Calculated properties

Q: What does SevenNet-l3i5 (machine-learned potential) give for AgCuAl (space group R3m, #160)?
A: The volume per atom is 15.1 Å^3/atom.

Q: What does PET-OMat-S (machine-learned potential) give for Sc4Te3 (space group R-3m)?
A: The minimum optical phonon frequency ω_min at the Γ point (imaginary modes negative) is 61.28 1/cm.